According to PBEsol on HSE06 geometries, a missing oxygen atom next to a tungsten dopant on a hafnium site in ordered Hf0.5Zr0.5O2 (Pc) (polar orthorhombic phase, Hf and Zr in alternate (001) planes, charge +1, spin 1/2, on the O site with 2 Hf and 2 Zr at a mean 2.19 Å, about C1 symmetry, nucleus: W with 6 O at 1.94 to 2.16 Å, part of the defect and with the most spin) (remark: transition-metal guests' couplings missed their lab check; the orbital term is left out, and may be large; the isotropic part lacks core polarization) has an anisotropic ¹⁸³W hyperfine coupling constant b (A∥ = a + 2b) of -31.0 MHz. According to PBEsol on HSE06 geometries, a missing oxygen atom next to a tungsten dopant on a hafnium site in m-HfO2 (charge -1, spin 3/2, on the O site with 3 Hf at a mean 2.08 Å, about C1 symmetry, nucleus: W with 5 O at 2.02 to 2.68 Å, part of the defect and with the most spin) (remark: transition-metal guests' couplings missed their lab check; the orbital term is left out, and may be large; the isotropic part lacks core polarization) has an anisotropic ¹⁸³W hyperfine coupling constant b (A∥ = a + 2b) of 1.84 MHz.